* the reaction Hf(CH3)2Cp2* → Hf(CH2)(CH3)Cp2* + H* on Si-terminated HfSi(210) (axes b < c < a): harmonic transition-state theory on optB88-vdW//rev-vdW-DF2 (remark: the same calculation in rev-vdW-DF2 missed its lab check on barriers) log10 k_fwd (s⁻¹) at 200 °C 3.6, log10 k_fwd (s⁻¹) at 300 °C 5.2, log10 k_fwd (s⁻¹) at 400 °C 6.3, log10 of the backward rate constant in site⁻¹ s⁻¹ at 300 °C and unit coverages 3.5, log10 of the reactive sticking probability at 300 °C -1.4
* reaction SiHCl3* → SiHCl2* + Cl* on Si-terminated IrSi(011) (axes b < a < c) precovered with 3.8 PF3 per nm², 1.57 nm² of surface per periodic cell: harmonic transition-state theory on r2SCAN+rVV10//rev-vdW-DF2 (remark: the same calculation in rev-vdW-DF2 missed its lab check on clean surfaces' barriers; a lower path, on which other bonds change too, may exist; may be too fast, as any rise to the separated fragments isn't counted) log10 k_fwd (s⁻¹) at 200 °C -0.6, log10 k_fwd (s⁻¹) at 300 °C 1.6, log10 k_fwd (s⁻¹) at 400 °C 3.1, log10 of the reactive sticking coefficient at 300 °C, neglecting site blocking by the layer -11.3
* surface decomposition of CH2CH* to CH2C* + H* on the Al termination of NiAl(100): harmonic transition-state theory on optB88-vdW//rev-vdW-DF2 (remark: the same calculation in rev-vdW-DF2 missed its lab check on barriers) log10 k_fwd (s⁻¹) at 200 °C -1.2, log10 k_fwd (s⁻¹) at 300 °C 1.4, log10 k_fwd (s⁻¹) at 400 °C 3.2, log10 of the backward rate constant in site⁻¹ s⁻¹ at 300 °C and unit coverages 2.2
* the reaction CH2CC* → CHCC* + H* on Al/Cu-terminated θ-CuAl2(101): harmonic transition-state theory on r2SCAN+rVV10//rev-vdW-DF2 (remark: the same calculation in rev-vdW-DF2 missed its lab check on barriers; the surface itself rearranges; the barrier may be far too high, as the path may not begin at the reactant's lowest pose) log10 k_fwd (s⁻¹) at 200 °C 0.5, log10 k_fwd (s⁻¹) at 300 °C 2.8, log10 k_fwd (s⁻¹) at 400 °C 4.4, log10 of the backward rate constant in site⁻¹ s⁻¹ at 300 °C and unit coverages 3.3
* reaction Rh(EtCp)(cod)* → Rh(cyclo[CCH2CH2CHCHCH2CH2CH])(EtCp)* + H* on Rh(211) precovered with 7.3 CO per nm², 1.78 nm² cell, cod: 1,5-cyclooctadiene: harmonic transition-state theory on rev-vdW-DF2 (remark: this method missed its lab check on clean surfaces' barriers; may be too fast, as any rise to the separated fragments isn't counted) log10 k_fwd (s⁻¹) at 200 °C 11.1, log10 k_fwd (s⁻¹) at 300 °C 11.5, log10 k_fwd (s⁻¹) at 400 °C 11.8, log10 of the reactive sticking coefficient at 300 °C, neglecting site blocking by the layer 0.0
* reaction NiCp(NO)* → Ni(Cp)* + NO* on Ni/Si-terminated NiSi(111) precovered with 4.3 I per nm², 1.16 nm² of surface per periodic cell: harmonic transition-state theory on r2SCAN+rVV10//rev-vdW-DF2 (remark: the same calculation in rev-vdW-DF2 missed its lab check on clean surfaces' barriers; the layer rearranges into a higher form than its reference, and a lower one may exist; a lower path, on which other bonds change too, may exist; may be too fast, as any rise to the separated fragments isn't counted) log10 k_fwd (s⁻¹) at 200 °C 6.7, log10 k_fwd (s⁻¹) at 300 °C 7.7, log10 k_fwd (s⁻¹) at 400 °C 8.4, log10 of the reactive sticking coefficient at 300 °C, neglecting site blocking by the layer 0.0
* bond-breaking step (CH3)3CNH2* → CH3C(CH2)(CH3)NH2* + hydrogen adatom on iridium (111) with a preadsorbed CH2CHCH2 density of 2.9 nm⁻², 1.03 nm² of surface per periodic cell: harmonic transition-state theory on rev-vdW-DF2 (remark: this method missed its lab check on clean surfaces' barriers; may be too fast, as any rise to the separated fragments isn't counted) log10 k_fwd (s⁻¹) at 200 °C 5.9, log10 k_fwd (s⁻¹) at 300 °C 7.0, log10 k_fwd (s⁻¹) at 400 °C 7.8
* reaction MoCp(CO)2(NO)* → MoCp(CO)(NO)* + CO* on Mo(321) precovered with 6.6 CO per nm², 1.67 nm² of surface per periodic cell: harmonic transition-state theory on r2SCAN+rVV10//rev-vdW-DF2 (remark: the same calculation in rev-vdW-DF2 missed its lab check on clean surfaces' barriers; the saddle has no imaginary mode on a rigid slab; may be too fast, as any rise to the separated fragments isn't counted) log10 k_fwd (s⁻¹) at 200 °C 8.1, log10 k_fwd (s⁻¹) at 300 °C 9.0, log10 k_fwd (s⁻¹) at 400 °C 9.6, log10 of the reactive sticking coefficient at 300 °C, neglecting site blocking by the layer 0.0
* the reaction Ni(CH2CHCH2)(Cp)* + H* → Ni(Cp)* + CH3CHCH2* on Ni(111): harmonic transition-state theory on RPBE//rev-vdW-DF2 (remark: the program warned about an electronic state; the path may rise further; only an estimate, as no saddle converged) log10(kf/s⁻¹) at 200 °C, per site at unit coverages 1.9, log10(kf/s⁻¹) at 300 °C, per site at unit coverages 3.8, log10(kf/s⁻¹) at 400 °C, per site at unit coverages 5.1, log10 of the backward rate constant in site⁻¹ s⁻¹ at 300 °C and unit coverages -7.8
* reaction Ru(PhEt)(chd)* + O* → Ru(PhEt)* + cyclo[CH(O)CH2CH2CHCHCH]* on Ru(10-15), PhEt: ethylbenzene, chd: 1,3-cyclohexadiene: harmonic transition-state theory on RPBE//rev-vdW-DF2 (remark: a bond is so stretched that an adsorbate may be little more than its pieces; an adsorbate's ring lies on the surface, and has nearly left its metal; the saddle is only one stage's, and another may be higher; the barrier may be too low, as DFT didn't follow the whole path; the barrier may be far too high, as the path may not begin at the reactant's lowest pose; the path may not begin at the reactant's pose; DFT didn't follow the whole path; the saddle is mainly another motion than the bond's breaking) log10(kf/s⁻¹) at 200 °C, per site at unit coverages -18.6, log10(kf/s⁻¹) at 300 °C, per site at unit coverages -13.2, log10(kf/s⁻¹) at 400 °C, per site at unit coverages -9.3
* dissociation step *CCHCH2CHCCHCO → *CHCCHCH2CHC + *CO on the (111) facet of Pt: harmonic transition-state theory on rev-vdW-DF2 (remark: this method missed its lab check on barriers) log10 k_fwd (s⁻¹) at 200 °C 2.6, log10 k_fwd (s⁻¹) at 300 °C 4.6, log10 k_fwd (s⁻¹) at 400 °C 6.0, log10 of the backward rate constant in site⁻¹ s⁻¹ at 300 °C and unit coverages 1.0
* SiHI3* dissociation to SiI3* and H* on Mo/Si-terminated t-MoSi2(110): harmonic transition-state theory on RPBE//rev-vdW-DF2 (remark: it probably has a faster way to split) log10 k_fwd (s⁻¹) at 200 °C 9.2, log10 k_fwd (s⁻¹) at 300 °C 10.0, log10 k_fwd (s⁻¹) at 400 °C 10.5, log10 of the backward rate constant in site⁻¹ s⁻¹ at 300 °C and unit coverages 6.8, log10 of the reactive sticking probability at 300 °C 0.0
* CH3C(CH)CH3* → CH3C(C)CH3* + H* on Al/Ru-terminated RuAl(110): harmonic transition-state theory on rev-vdW-DF2 (remark: this method missed its lab check on barriers) log10 k_fwd (s⁻¹) at 200 °C 11.8, log10 k_fwd (s⁻¹) at 300 °C 12.2, log10 k_fwd (s⁻¹) at 400 °C 12.4, log10 of the backward rate constant in site⁻¹ s⁻¹ at 300 °C and unit coverages 5.8
* surface reaction SiH2I2_ad → SiHI2_ad + H_ad on Si-terminated TaSi2(10-12) in the presence of 7.9 coadsorbed Br per nm², 1.53 nm² of surface per periodic cell: harmonic transition-state theory on rev-vdW-DF2 (remark: this method missed its lab check on clean surfaces' barriers; the surface itself rearranges; an adsorbed state may be short-lived; it may split as it lands; the layer has a lower arrangement that the search missed; the layer rearranges into a higher form than its reference, and a lower one may exist; may include a further rebuilding of the surface; the barrier may be far too high, as the top wasn't joined to the reactant; no saddle, as the path falls straight to the products) log10 k_fwd (s⁻¹) at 200 °C -9.0, log10 k_fwd (s⁻¹) at 300 °C -5.3, log10 k_fwd (s⁻¹) at 400 °C -2.7
* Al(C2H5)(CH3)* splitting into Al(C2H5)* and CH3* on the (110) facet of D0₂₃-ZrAl3, Al-terminated: harmonic transition-state theory on rev-vdW-DF2 (remark: this method missed its lab check on barriers) log10 k_fwd (s⁻¹) at 200 °C 12.2, log10 k_fwd (s⁻¹) at 300 °C 12.2, log10 k_fwd (s⁻¹) at 400 °C 12.1, log10 of the backward rate constant in site⁻¹ s⁻¹ at 300 °C and unit coverages 10.6
* elementary step SiCl4* → SiCl3* + Cl* on tetragonal WSi2(112) (Si termination) with N(CH3)2 pre-adsorbed at 4.0 per nm², 1.24 nm² of surface per periodic cell: harmonic transition-state theory on optB88-vdW//rev-vdW-DF2 (remark: the same calculation in rev-vdW-DF2 missed its lab check on clean surfaces' barriers; the barrier may be too low, as DFT didn't follow the whole path; may be too fast, as any rise to the separated fragments isn't counted) log10 k_fwd (s⁻¹) at 200 °C 5.0, log10 k_fwd (s⁻¹) at 300 °C 6.5, log10 k_fwd (s⁻¹) at 400 °C 7.5, log10 of the reactive sticking coefficient at 300 °C, neglecting site blocking by the layer -5.2
* reaction SiH3CH3* → SiH2CH3* + H* on Si-terminated MnP-type RhSi(011) (axes b < a < c) precovered with 4.4 CH2CHCH2 per nm², 1.58 nm² of surface per periodic cell: harmonic transition-state theory on RPBE//rev-vdW-DF2 (remark: the barrier may be too high, as the path starts above the reactants' lowest state; the saddle is mainly another motion than the bond's breaking; the reactant is unbound in this method, so this means little) log10 k_fwd (s⁻¹) at 200 °C -10.4, log10 k_fwd (s⁻¹) at 300 °C -6.7, log10 k_fwd (s⁻¹) at 400 °C -4.2
* Co(CO)3(NO)* dissociation to Co(CO)3* and NO* on the Si-terminated CoSi2(111) surface at a precoverage of 5.4 N nm⁻², 1.12 nm² of surface per periodic cell: harmonic transition-state theory on r2SCAN+rVV10//rev-vdW-DF2 (remark: the same calculation in rev-vdW-DF2 missed its lab check on clean surfaces' barriers; the surface itself rearranges; the layer rearranges into a higher form than its reference, and a lower one may exist; the layer has a lower arrangement that the search missed; the barrier may be too high, as the path starts above the reactants' lowest state; the saddle has no imaginary mode on a rigid slab; may include a further rebuilding of the surface; the layer is metastable) log10 k_fwd (s⁻¹) at 200 °C 6.0, log10 k_fwd (s⁻¹) at 300 °C 7.0, log10 k_fwd (s⁻¹) at 400 °C 7.8
* the reaction Ni(CH2CHCH2)(Cp)* → Ni(CH2CHCH)(Cp)* + H* on Si-terminated NiSi2(111) precovered with 5.2 CH3 per nm², 1.15 nm² cell: harmonic transition-state theory on rev-vdW-DF2 (remark: this method missed its lab check on clean surfaces' barriers; may be too fast, as any rise to the separated fragments isn't counted) log10 k_fwd (s⁻¹) at 200 °C 1.9, log10 k_fwd (s⁻¹) at 300 °C 3.9, log10 k_fwd (s⁻¹) at 400 °C 5.4, log10 of the reactive sticking coefficient at 300 °C, neglecting site blocking by the layer -9.4
* reaction HfCpCl3* → Hf(cyclo[CCHCHCHCH])Cl3* + H* on Hf/N-terminated HfN(100): harmonic transition-state theory on r2SCAN+rVV10//rev-vdW-DF2 (remark: the same calculation in rev-vdW-DF2 missed its lab check on barriers) log10 k_fwd (s⁻¹) at 200 °C 3.7, log10 k_fwd (s⁻¹) at 300 °C 5.2, log10 k_fwd (s⁻¹) at 400 °C 6.3, log10 of the backward rate constant in site⁻¹ s⁻¹ at 300 °C and unit coverages -4.9, log10 of the reactive sticking probability at 300 °C 0.0
* reaction Al(Me-amd)(C2H5)2* → Al(Me-amd)(C2H5)* + C2H5* on Al/Cu-terminated η2-CuAl(001) (axes b < c < a), Me-amd: N,N'-dimethylacetamidinate: harmonic transition-state theory on optB88-vdW//rev-vdW-DF2 (remark: the same calculation in rev-vdW-DF2 missed its lab check on barriers; no saddle was found on the path) log10 k_fwd (s⁻¹) at 200 °C 9.6, log10 k_fwd (s⁻¹) at 300 °C 10.6, log10 k_fwd (s⁻¹) at 400 °C 11.2, log10 of the backward rate constant in site⁻¹ s⁻¹ at 300 °C and unit coverages 1.4, log10 of the reactive sticking probability at 300 °C 0.0
* reaction Ti(N(CH3)2)4* → Ti(CH3NCH2)(N(CH3)2)3* + H* on Si/Ti-terminated Ti5Si3(0001): harmonic transition-state theory on optB88-vdW//rev-vdW-DF2 (remark: the same calculation in rev-vdW-DF2 missed its lab check on barriers; the program warned about an electronic state) log10 k_fwd (s⁻¹) at 200 °C 6.3, log10 k_fwd (s⁻¹) at 300 °C 7.3, log10 k_fwd (s⁻¹) at 400 °C 8.0, log10 of the backward rate constant in site⁻¹ s⁻¹ at 300 °C and unit coverages -2.5, log10 of the reactive sticking probability at 300 °C 0.0
* surface reaction Al(CH3)2Cl2(ads) + NiCl(ads) → Al(CH3)Cl2(ads) + Ni(CH3)Cl(ads) on Al-terminated Ni2Al3(10-11): harmonic transition-state theory on rev-vdW-DF2 (remark: this method missed its lab check on barriers; the saddle is only one stage's, and another may be higher; DFT didn't follow the whole path) log10(kf/s⁻¹) at 200 °C, per site at unit coverages 8.6, log10(kf/s⁻¹) at 300 °C, per site at unit coverages 9.2, log10(kf/s⁻¹) at 400 °C, per site at unit coverages 9.7, log10 of the backward rate constant in site⁻¹ s⁻¹ at 300 °C and unit coverages 6.2
* reaction Ti(CH3)2Cp2* → Ti(cyclo[CCHCHCHCH])(CH3)2(Cp)* + H* on Si-terminated C54-TiSi2(111) precovered with 2.8 (Cp) per nm², 1.82 nm² of surface per periodic cell: harmonic transition-state theory on rev-vdW-DF2 (remark: this method missed its lab check on clean surfaces' barriers; the surface itself rearranges; may be too fast, as any rise to the separated fragments isn't counted) log10 k_fwd (s⁻¹) at 200 °C -4.1, log10 k_fwd (s⁻¹) at 300 °C -1.5, log10 k_fwd (s⁻¹) at 400 °C 0.3, log10 of the reactive sticking coefficient at 300 °C, neglecting site blocking by the layer -12.6